Simulation summary

LaFeF6 (space group Fm-3m) by PBEsol -> formation energy per atom -3.1 eV per atom
Li2ScBO4 (space group I-4, No. 82) by r²SCAN -> formation energy per atom -2.7 eV per atom
HgInNO (space group Pmc21) by r²SCAN -> formation energy per atom -0.2 eV per atom
BaInAs (space group P3m1, No. 156) by PBEsol -> formation energy per atom -0.7 eV per atom
Al2MoVN4 (space group P3m1, No. 156) by RPA@PBEsol (remark: doubtful: it includes the strain energy of another functional's geometry) -> formation energy per atom -0.8 eV per atom
ZnTlAs3O6 (space group R3, No. 146) by MACE-MPA-0 (machine-learned potential) -> formation energy per atom -1.3 eV per atom
RbAuF6 (space group R-3m, No. 166) by r²SCAN -> formation energy per atom -1.7 eV per atom
TiV3NiZn (space group I4/mmm, No. 139) by r²SCAN -> formation energy per atom -0.1 eV per atom
CdAlSbS (space group R3m, No. 160) by PBEsol -> formation energy per atom -0.4 eV per atom
BeCd3S4 (space group I-42m) by N12 -> formation energy per atom -0.6 eV per atom
ZnCuAl (space group Ama2, No. 40) by WC (remark: doubtful: it includes the strain energy of another functional's geometry) -> formation energy per atom -0.1 eV per atom
La2AlNiO6 (space group C2/m, No. 12) by MS-PBEl (remark: doubtful: it includes the strain energy of another functional's geometry) -> formation energy per atom -2.7 eV per atom
YAlSi2 (space group P-3m1, No. 164) by MS2 (remark: doubtful: it includes the strain energy of another functional's geometry) -> formation energy per atom -0.4 eV per atom
magnesium hexafluorostannate (MgSnF6) (space group Fm-3m, No. 225) by TM -> formation energy per atom -3.0 eV per atom
RbCs4AuP2 (space group R-3m, No. 166) by MS2 (remark: doubtful: it includes the strain energy of another functional's geometry) -> formation energy per atom -0.3 eV per atom
PbHg2MgTe4 (space group I-4, No. 82) by LDA (remark: doubtful: it includes the strain energy of another functional's geometry) -> formation energy per atom -0.3 eV per atom